Computed values

Compound	Symmetry	Case	Functional	Result
Y5ZrGe3Se3	Cm	-	r²SCAN	compression modulus 76 GPa
Hf2ZnO5	Cmcm, No. 63	-	r²SCAN	D_calc 7.81 g/cm³; formation energy with respect to competing phases 84 meV/atom; crystal binding energy relative to isolated atoms 6.73 eV/atom
CuMgTi2O6	P-1	-	r²SCAN+U	D_calc 4.49 g/cm³; formation energy with respect to competing phases 36 meV/atom
Co2FeSi3	Cmmm, No. 65	(010)-oriented surface	r²SCAN	surface energy σ 1.36 J/m^2